With harmonic transition-state theory on rev-vdW-DF2, we obtain for the surface dissociation step SiCl3* + * → SiCl2* + Cl* on Ni/Si-terminated NiSi(111) (remark: this method missed its lab check on barriers) a decadic logarithm of the forward rate coefficient in s⁻¹ at 200 °C of 11.2, a decadic logarithm of the forward rate coefficient in s⁻¹ at 300 °C of 11.5, a decadic logarithm of the forward rate coefficient in s⁻¹ at 400 °C of 11.7 and a log10 of the site-normalized backward rate constant in s⁻¹ at unit coverages, 300 °C of 5.8. Calculations on Ti(NH)Cl* dissociation into TiCl* and NH* on the N/Ti-terminated TiN(100) surface with harmonic transition-state theory on r2SCAN+rVV10//rev-vdW-DF2 (remark: the same calculation in rev-vdW-DF2 missed its lab check on barriers; the saddle has no imaginary mode on a rigid slab) yield a decadic logarithm of the forward rate coefficient in s⁻¹ at 200 °C of -15.4, a decadic logarithm of the forward rate coefficient in s⁻¹ at 300 °C of -10.5, a decadic logarithm of the forward rate coefficient in s⁻¹ at 400 °C of -7.1 and a log10 of the site-normalized backward rate constant in s⁻¹ at unit coverages, 300 °C of 9.7. Calculations on the reaction AlH(CH3)2F* + TaF4* → Al(CH3)2F* + TaHF4* on the Al-terminated Al3Ta(110) surface with harmonic transition-state theory on r2SCAN+rVV10//rev-vdW-DF2 (remark: the same calculation in rev-vdW-DF2 missed its lab check on barriers; no saddle, as the path falls straight to the products) yield a lg(kf/s⁻¹) at 200 °C, site-normalised, unit coverages of 9.6, a lg(kf/s⁻¹) at 300 °C, site-normalised, unit coverages of 10.0, a lg(kf/s⁻¹) at 400 °C, site-normalised, unit coverages of 10.2 and a log10 of the site-normalized backward rate constant in s⁻¹ at unit coverages, 300 °C of 9.8. Calculations on the reaction Rh(Me-amd)* → Rh* + Me-amd* on Rh(111) (Me-amd: N,N'-dimethylacetamidinate) with harmonic transition-state theory on r2SCAN+rVV10//rev-vdW-DF2 (remark: the same calculation in rev-vdW-DF2 missed its lab check on barriers; the saddle has no imaginary mode on a rigid slab; the slab's lower magnetic state isn't used) yield a decadic logarithm of the forward rate coefficient in s⁻¹ at 200 °C of 11.4, a decadic logarithm of the forward rate coefficient in s⁻¹ at 300 °C of 11.7, a decadic logarithm of the forward rate coefficient in s⁻¹ at 400 °C of 11.9 and a log10 of the site-normalized backward rate constant in s⁻¹ at unit coverages, 300 °C of 11.7. With harmonic transition-state theory on rev-vdW-DF2, we obtain for the bond scission of adsorbed CH3C(O)O that gives CH2C(O)O* and H* on ruthenium (10-11) (remark: this method missed its lab check on barriers) a decadic logarithm of the forward rate coefficient in s⁻¹ at 200 °C of 5.7, a decadic logarithm of the forward rate coefficient in s⁻¹ at 300 °C of 6.7, a decadic logarithm of the forward rate coefficient in s⁻¹ at 400 °C of 7.4 and a log10 of the site-normalized backward rate constant in s⁻¹ at unit coverages, 300 °C of 5.6. With harmonic transition-state theory on RPBE//rev-vdW-DF2, we obtain for the reaction MoCp(CO)2(NO)* + O* → Mo(CO)2(NO)* + cyclo[CH(O)CHCHCHCH]* on Mo(321) (remark: only an estimate, as no saddle converged) a lg(kf/s⁻¹) at 200 °C, site-normalised, unit coverages of -44.5, a lg(kf/s⁻¹) at 300 °C, site-normalised, unit coverages of -34.0, a lg(kf/s⁻¹) at 400 °C, site-normalised, unit coverages of -26.6 and a log10 of the site-normalized backward rate constant in s⁻¹ at unit coverages, 300 °C of -23.4. With harmonic transition-state theory on RPBE//rev-vdW-DF2, we obtain for Me-amd* + SiH2* formation from SiH2N(C(CH3)(NCH3))(CH3)* on a (111)-oriented Cu surface (Me-amd: N,N'-dimethylacetamidinate) a decadic logarithm of the forward rate coefficient in s⁻¹ at 200 °C of 3.4, a decadic logarithm of the forward rate coefficient in s⁻¹ at 300 °C of 5.0, a decadic logarithm of the forward rate coefficient in s⁻¹ at 400 °C of 6.1 and a log10 of the site-normalized backward rate constant in s⁻¹ at unit coverages, 300 °C of 9.3. Calculations on the reaction of adsorbed TiCl2 with adsorbed H to give adsorbed TiCl and adsorbed HCl on Al-terminated γ-TiAl(110) with harmonic transition-state theory on optB88-vdW//rev-vdW-DF2 (remark: the same calculation in rev-vdW-DF2 missed its lab check on barriers) yield a lg(kf/s⁻¹) at 200 °C, site-normalised, unit coverages of -12.4, a lg(kf/s⁻¹) at 300 °C, site-normalised, unit coverages of -7.7, a lg(kf/s⁻¹) at 400 °C, site-normalised, unit coverages of -4.4 and a log10 of the site-normalized backward rate constant in s⁻¹ at unit coverages, 300 °C of 12.1. With harmonic transition-state theory on rev-vdW-DF2, we obtain for the reaction CH3N(CH)CH2* → CH3N(CH)CH* + H* on Al/Rh-terminated RhAl(110) (remark: this method missed its lab check on barriers) a decadic logarithm of the forward rate coefficient in s⁻¹ at 200 °C of 5.9, a decadic logarithm of the forward rate coefficient in s⁻¹ at 300 °C of 7.1, a decadic logarithm of the forward rate coefficient in s⁻¹ at 400 °C of 7.9 and a log10 of the site-normalized backward rate constant in s⁻¹ at unit coverages, 300 °C of 8.5. With harmonic transition-state theory on RPBE//rev-vdW-DF2, we obtain for the reaction AlH(hfac)* → AlH* + hfac* on Al-terminated θ-CuAl2(001) (hfac: hexafluoroacetylacetonate) (remark: the barrier may be too low, as DFT didn't follow the whole path; DFT didn't follow the whole path) a decadic logarithm of the forward rate coefficient in s⁻¹ at 200 °C of 1.5, a decadic logarithm of the forward rate coefficient in s⁻¹ at 300 °C of 3.7 and a decadic logarithm of the forward rate coefficient in s⁻¹ at 400 °C of 5.2. Calculations on the formation of MoI* and NH2* from Mo(NH2)I* on the Mo/N-terminated (001) facet of β-phase Mo2N with harmonic transition-state theory on optB88-vdW//rev-vdW-DF2 (remark: the same calculation in rev-vdW-DF2 missed its lab check on barriers; the program warned about an electronic state) yield a decadic logarithm of the forward rate coefficient in s⁻¹ at 200 °C of 1.1, a decadic logarithm of the forward rate coefficient in s⁻¹ at 300 °C of 3.2 and a decadic logarithm of the forward rate coefficient in s⁻¹ at 400 °C of 4.7. With harmonic transition-state theory on RPBE//rev-vdW-DF2, we obtain for the reaction Ir(C2H4)2(acac)* + O* → Ir(C2H4)2* + CH3C(O)2CHC(CH3)O* on Ir(211) (acac: acetylacetonate) (remark: only an estimate, as no saddle converged) a lg(kf/s⁻¹) at 200 °C, site-normalised, unit coverages of -11.1, a lg(kf/s⁻¹) at 300 °C, site-normalised, unit coverages of -6.8, a lg(kf/s⁻¹) at 400 °C, site-normalised, unit coverages of -3.7 and a log10 of the site-normalized backward rate constant in s⁻¹ at unit coverages, 300 °C of -16.8.